PBEsol on rescaled r2SCAN geometries gives one F atom captured by the Mo monovacancy in dimolybdenum carbide in Pbcn (F adjacent to 3 Mo and 1 C, including the cost of creating the Mo vacancy, relative to gas-phase F2 and pure molybdenum) (remark: not checked against measurements) a solution energy (without zero-point energy) of 1.29 eV and a solution energy (with zero-point energy from r2SCAN) of 1.32 eV.
RPBE on r2SCAN geometries predicts that copper at the silicon position in niobium disilicide in P6_222 (remark: not checked against measurements) has a solution energy (against bulk Cu and bulk Si) of 1.08 eV.
r2SCAN+rVV10 on r2SCAN geometries gives interstitial Mg in amorphous Na2Si2O5 (total cell charge 0, mean over cells of the lowest-energy site) (remark: not checked against measurements; a learned potential made the glass) a solution energy (against bulk Mg) of -0.32 eV and a solution energy (against a free Mg atom) of -2.14 eV.
r2SCAN+rVV10 on rescaled r2SCAN geometries predicts that one Cl atom captured by the Mo monovacancy in molybdenum mononitride in Pnma (V_Mo-trapped Cl, 5 Mo/6 N coordination, host N relaxed away from lattice sites, V_Mo formation counted, referenced to Cl2(g) and pure Mo) (remark: not checked against measurements; the defect's cell may have distorted, which slightly raises its energy) has a solution energy (without zero-point energy) of 4.69 eV and a solution energy (with zero-point energy from r2SCAN) of 4.73 eV.
DD-PBE0 on r2SCAN geometries predicts that an additional Ir atom in carbon-doped oxide (SiCOH) with one methyl per Si atom (q = +1, EF = Eg/2 above the VBM, average of the lowest-energy sites of all cells) (remark: not checked against measurements; the glass is a bond-switching model) has a solution energy (against a free Ir atom) of -1.77 eV.
r2SCAN+rVV10 on rescaled r2SCAN geometries gives one O atom captured by the Ta monovacancy in TaTiN2 in I4_1/amd (O next to 1 Ti and 2 Ta and 3 N, one Ti atom moved from its own site to a site of Ta, including the vacancy's formation, O taken from H2O with release of H2, removed Ta referred to the pure element) (remark: not checked against measurements; the real crystal is probably full of vacancies, unlike this ideal one) a solution energy (without zero-point energy) of 1.73 eV and a solution energy (with zero-point energy from r2SCAN) of 1.54 eV.
optB86b-vdW on r2SCAN geometries predicts that In on N's site in Nb4N3 in I4/mmm (the lowest of the inequivalent sites, rich limits set by the pure elements or spontaneous vacancies, ignoring other compounds) (remark: not checked against measurements) has a solution energy (Nb-rich, In from bulk In) of 7.27 eV and a solution energy (N-rich, In from bulk In) of 9.95 eV.
DD-PBE0 on r2SCAN geometries predicts that an extra W atom in porous OSG (SiCOH) with CH3:Si = 2:3 (total cell charge 0, mean over cells of the lowest-energy site) (remark: not checked against measurements; the glass is a bond-switching model; this method may prefer other sites) has a solution energy (against a free W atom) of -1.55 eV.
PBEsol on r2SCAN geometries gives chromium at a substitutional site in zirconium in P6_3/mmc (remark: not checked against measurements) a solution energy (against bulk Cr) of 1.33 eV.
optB86b-vdW on r2SCAN geometries gives nickel at the aluminum position in AlSc in Pm-3m (remark: not checked against measurements) a solution energy (against bulk Ni and bulk Al) of 0.24 eV.
DFT-r2SCAN predicts that cadmium at the aluminum position in purple plague in Fm-3m (remark: not checked against measurements) has a solution energy (against bulk Cd and bulk Al) of 0.85 eV.
RPBE on r2SCAN geometries predicts that osmium at the rhodium position in rhodium silicide in Pnma (remark: not checked against measurements) has a solution energy (against bulk Os and bulk Rh) of 1.01 eV.